Computed values

Crystal & Space group & Case & Theory & Density of states within about 0.2 eV of the Fermi level [states/eV per atom] \\
\hline
cuprostibite (Cu2Sb) & - & ε_biax = -0.75% in the (001) plane & PBE+rVV10L & 0.316 \\
AlGa3Bi4 & P-43m & - & DFT (PBE) & 0.085 \\